First-principles data

| Compound | Symmetry | System | Theory | Remark | Result |
|---|---|---|---|---|---|
| GeO2/Ge(001) stack | - | Ge atom (bonded to 1 O at 1.79 Å and 3 Ge at 2.44 to 2.67 Å; 1.6 Å from the defect's centre; 1.5 Å into the Ge from the interface) at an O vacancy (charge 0; 0.9 Å into the Ge from the interface) in a stack | PBEsol ΔSCF on HSE06 geometries | atoms' shifts narrowly missed their lab check; one small model of the interface | ΔEB(Ge 2p) referenced to the mean EB inside the Ge without the defect 0.36 eV; initial-state component of the Ge 2p binding-energy shift, referenced to the average peak position inside the pristine germanium 0.16 eV; screening contribution to the Ge 2p binding-energy shift with respect to the average inside the germanium without the defect 0.20 eV |
| SiO2/Si0.75Ge0.25(001) strained to Si | - | Ge atom (bonded to 2 Si at 2.40 to 2.41 Å and 1 Ge at 2.58 Å; 2.0 Å from the defect's centre; 8.1 Å into the Si0.75Ge0.25 from the other interface) at a Si vacancy (charge 0; 8.9 Å into the Si0.75Ge0.25 from the interface) in a stack | r²SCAN ΔSCF on HSE06 geometries | atoms' shifts narrowly missed their lab check; one small model of the interface; the alloy is an ordered stand-in | Ge 2p core-level shift relative to the mean binding energy inside defect-free Si0.75Ge0.25 -0.05 eV |
| alpha-alumina | R-3c | Ga–Ge defect pair (Ga_{Al}–Ge_{Al}), charge +1, atom: Ge with 6 O at 1.86 to 1.95 Å, part of the defect | HSE06 ΔSCF on r²SCAN geometries | such values missed their lab check | Ge 2p BE shift referenced to the germanium-on-aluminum defect with charge +1 -0.06 eV |